Computed values

compound; symmetry; measured; method; result
Rb2SiF6; No. 186; Rb2SiF6 (Fm-3m): density 3.332 g/cm³ (293 K); r2SCAN meta-GGA; "theoretical density 3.70 g/cm^3; signed distance to the hull of all other phases (positive above) -82 meV per atom; cohesive energy 4.69 eV atom⁻¹"
Co2BO4; Imma; -; r²SCAN+U; net magnetization 1.00 μB/atom
Sc2Ti2Fe2P3; No. 38; -; r2SCAN meta-GGA; "current spin polarization P (maximized over direction) 0.0 %; largest altermagnetic splitting between spin-up and spin-down bands 0.00 eV; average altermagnetic spin splitting 0.000 eV; energy gain of the most stable altermagnetic configuration over the lowest non-altermagnetic one -4.5 meV per magnetic atom"
FeOCl; Pmn21; FeOCl (Pmmn): formation enthalpy -407.1 kJ/mol, or -1.406 eV/atom (298 K); r²SCAN+U; E_form -1.35 eV atom⁻¹
ZrPd3Cd2; No. 164; -; r2SCAN meta-GGA; "theoretical density 10.09 g/cm^3; signed distance to the hull of all other phases (positive above) 42 meV per atom; cohesive energy 3.89 eV atom⁻¹; DOS at the Fermi level 0.67 per eV per atom"
CoMnP2O7; No. 5; -; r2SCAN meta-GGA; calculated VBM–CBM gap 1.87 eV
Sc5Pt8Al3; Pm-3m; -; DFT (PBE); calculated VBM–CBM gap 0.00 eV
TaCoB2; No. 62; -; DFT (PBE); E_form -0.66 eV atom⁻¹
Np2Zr3Si4; No. 14; -; r2SCAN meta-GGA; E_form -0.82 eV atom⁻¹
RaTi2As2O; No. 123; -; PBEsol+DMFT at 600 K with a fixed double counting; magnetic-ion share of the DMFT DOS at the gap edge where that share is smaller (0 if gapless or if a wide band sets the gap) 0.0 %
FeBeSi; No. 153; -; r2SCAN meta-GGA; net magnetization 0.00 μB/atom
BaHf(BO3)2; R-3m; -; DFT (PBE); net magnetization 0.00 μB/atom